Crystal; Space group; Functional; Remark; Static permittivity
Cs2PdO2; Cmc21; DFT-PBEsol; doubtful; 13.3
K3RbBeAs2; R3m; DFT (r2SCAN); -; 7.9